{"formula": "bare tungsten(110)", "case": "reaction [C2H5O]* + HfCp2Me2 → Me* + [C2H5O]Hf(C5H5)2Me (HfCp2Me2 = bis(cyclopentadienyl)dimethylhafnium) at a full inhibitor layer of ethanol (bound by EtOH → C2H5O* + ½ H2; 6.7 per nm²), in-plane cell area 1.48 nm²", "xc": "r²SCAN+rVV10", "remark": "an inhibitor lifts off the surface, over an unknown barrier; includes a rearrangement of the surface", "q_Bader of the reacting W atom at the transition state [e]": 0.09, "q_Bader of the reacting O atom at the transition state [e]": -1.25, "q_Bader of the reacting Hf atom at the transition state [e]": 2.28, "q_Bader of the reacting C atom at the transition state [e]": -0.40}